With HSE, we obtain for monoclinic AuCsS3 [C2/c] a volume of 32.9 Å³ per atom.
Calculations on ScIn2AlN4 [R3m] (-1% biaxial strain in the (0001) plane) with r²SCAN yield a volume of 11.1 Å³ per atom.
Calculations on cubic Au2LaCa [Fm-3m] with r2SCAN+rVV10 yield a volume of 24.9 Å³ per atom.
Calculations on Sc3O [P6322] with GGA-PBEsol yield a volume of 17.3 Å³ per atom.